| Crystal | Space group | System | Theory | Remark | Result |
|---|---|---|---|---|---|
| ScZrN2 | P4/mmm | pair: Sc Zr | PET-MAD, in a cluster expansion on structures that the potential relaxed and DFT didn't | - | order–disorder transition temperature from an MLIP-based cluster expansion 141 K; temperature of complete disorder from a cluster expansion fitted to a machine-learned potential 144 K; antisite concentration at 1000 K from a cluster expansion fitted to a machine-learned potential 50 %; ordering energy ΔE_ord (CE trained on ML potential energies) 6 meV/atom |
| L12 Ni3Ga | - | pair: Ga Ni | PET-OMATPES, in a cluster expansion on structures that the potential relaxed and DFT didn't | - | order–disorder transition temperature from an MLIP-based cluster expansion 1900 K; temperature of complete disorder from a cluster expansion fitted to a machine-learned potential 2060 K; antisite concentration at 1000 K from a cluster expansion fitted to a machine-learned potential 0.2 %; ordering energy ΔE_ord (CE trained on ML potential energies) 113 meV/atom |
| LiLuPtIn | F-43m | pair: In Lu | PET-MAD, in a cluster expansion on structures that the potential relaxed and DFT didn't | or higher | order–disorder transition temperature from an MLIP-based cluster expansion 4000 K; temperature of complete disorder from a cluster expansion fitted to a machine-learned potential 4000 K |
| Pd2PtCu | Cmmm | pair: Cu Pt | PET-MAD, in a cluster expansion on structures that the potential relaxed and DFT didn't | - | order–disorder transition temperature from an MLIP-based cluster expansion 870 K; temperature of complete disorder from a cluster expansion fitted to a machine-learned potential 880 K; antisite concentration at 1000 K from a cluster expansion fitted to a machine-learned potential 50 %; ordering energy ΔE_ord (CE trained on ML potential energies) 24 meV/atom |
| PmAu4Zn2 | I4/mmm | pair: Au Zn | PET-OMat, in a cluster expansion on structures that the potential relaxed and DFT didn't | - | order–disorder transition temperature from an MLIP-based cluster expansion 1470 K; antisite concentration at 1000 K from a cluster expansion fitted to a machine-learned potential 15.3 %; ordering energy ΔE_ord (CE trained on ML potential energies) 78 meV/atom |
| Ti2TaCo6Ge3 | P-3m1 | pair: Co Ti | PET-OMATPES, in a cluster expansion on structures that the potential relaxed and DFT didn't | or higher | order–disorder transition temperature from an MLIP-based cluster expansion 4000 K; temperature of complete disorder from a cluster expansion fitted to a machine-learned potential 4000 K |
| TiCuSi | Pnma | pair: Cu Si | PET-MAD, in a cluster expansion on structures that the potential relaxed and DFT didn't | - | order–disorder transition temperature from an MLIP-based cluster expansion 3420 K; temperature of complete disorder from a cluster expansion fitted to a machine-learned potential 3745 K; antisite concentration at 1000 K from a cluster expansion fitted to a machine-learned potential 0.0 %; ordering energy ΔE_ord (CE trained on ML potential energies) 169 meV/atom |
| LaPtGe | Amm2 | pair: Ge Pt | PET-MAD, in a cluster expansion on structures that the potential relaxed and DFT didn't | - | order–disorder transition temperature from an MLIP-based cluster expansion 2087 K; temperature of complete disorder from a cluster expansion fitted to a machine-learned potential 2310 K; antisite concentration at 1000 K from a cluster expansion fitted to a machine-learned potential 0.1 %; ordering energy ΔE_ord (CE trained on ML potential energies) 115 meV/atom |
| Ba2TaMoO6 | Fm-3m | pair: Mo Ta | PET-OMATPES, in a cluster expansion on structures that the potential relaxed and DFT didn't | - | order–disorder transition temperature from an MLIP-based cluster expansion 2380 K; temperature of complete disorder from a cluster expansion fitted to a machine-learned potential 2490 K; antisite concentration at 1000 K from a cluster expansion fitted to a machine-learned potential 0.1 %; ordering energy ΔE_ord (CE trained on ML potential energies) 28 meV/atom |